Computed values

At the DFT (r2SCAN) level, migration of H along a Σ3 [1-10](112) symmetric tilt grain boundary in fcc-Cu (remark: this method missed its lab check) shows a ΔE_seg (reference: most stable solute site in bulk Cu, negative = segregation favored) of -0.07 eV.
According to DFT (r2SCAN), diffusion of B along the Cu(111)–TaN(0001) coincidence boundary, with N-terminated WC-type TaN (near-coincidence 4:3 cell, rotated through 30°, TaN layer under -0.6% and -0.6% in-plane strain) (remark: this method missed its lab check; an idealized interface) has a ΔE_seg (reference: most stable solute site in bulk Cu, negative = segregation favored) of -1.49 eV.
At the RPBE level, S diffusion along the Cu(111)/Ru(0001) coincidence interface (13:12 surface cells in registry, relative rotation 16.1°, ruthenium strained by -2.7% and -2.7%) (remark: the same calculation in r2SCAN missed its lab check; an idealized interface) shows a ΔE_seg (reference: most stable solute site in bulk Cu, negative = segregation favored) of -0.66 eV.
According to RPBE+D4, Ru diffusion along the coincidence interface of Cu(111) with two sheets of graphene (12:13 surface unit cell match, twist angle 16.1°, graphene strain -1.5% and -1.5%) (remark: the same calculation in r2SCAN missed its lab check; an idealized interface; its electronic state is unsure; its dispersion energy is unsure) has a ΔE_seg (reference: most stable solute site in bulk Cu, negative = segregation favored) of 0.12 eV.